First-principles data

PBEsol run on In4AlN5 (R-3m, no. 166) (remark: doubtful) finished: hole mass (harmonic mean over directions) = 0.616 m_e
PBE run on Pb5S2Se3 (R-3m, no. 166), +1.5% strain along [11-20], no Poisson relaxation (remark: doubtful) finished: hole mass (harmonic mean over directions) = 0.147 m_e
PBE run on Li2TaNbO6 (R3, no. 146), +2.25% equibiaxial strain in (11-20), other strain components zero finished: hole mass (harmonic mean over directions) = 1.983 m_e
GLLB-SC run on elpasolite cesium sodium yttrium chloride (remark: doubtful) finished: hole mass (harmonic mean over directions) = 2.127 m_e
PBE run on In2GaP3 (Imm2, no. 44) finished: hole mass (harmonic mean over directions) = 0.162 m_e
PBE+D3(BJ) run on Hf2ZrS6 (P-3m1, no. 164) finished: hole mass (harmonic mean over directions) = 0.636 m_e
GFN1-xTB (tight binding) run on TiO2 (P6422), -2% biaxial strain in the (0001) plane finished: hole mass (harmonic mean over directions) = 2.646 m_e, energy relative to the unstrained cell = 2.540 meV/atom, mean in-plane stress, positive in tension = -1.199 GPa [measured: unstrained TiO2 (anatase, I41/amd): hole mass = 0.8 m_e (298 K)]
PW91 run on RbNbN2 (R-3m, no. 166) finished: hole mass (harmonic mean over directions) = 0.318 m_e
r2SCAN+rVV10 run on GeCr2SiTe6 (R3, no. 146) (remark: doubtful) finished: hole mass (harmonic mean over directions) = 0.313 m_e
RPBE run on BaInAs (P3m1, no. 156) finished: hole mass (harmonic mean over directions) = 0.253 m_e
AM05 run on Zr3Si3N8 (R3) finished: hole mass (harmonic mean over directions) = 1.427 m_e
rSCAN run on BaSrZr2O6 (R3m, no. 160) finished: hole mass (harmonic mean over directions) = 1.291 m_e
r2SCAN+rVV10 run on Ba2PbHfO6 (P4/mmm, no. 123) (remark: doubtful) finished: hole mass (harmonic mean over directions) = 1.226 m_e
WC run on InGaAl2N4 (Pm, no. 6) finished: hole mass (harmonic mean over directions) = 0.533 m_e
PBE run on Cu2GaBS4 (I-4, no. 82) finished: hole mass (harmonic mean over directions) = 0.851 m_e
PBE run on Li4AgCl5 (R-3m, no. 166) finished: hole mass (harmonic mean over directions) = 2.869 m_e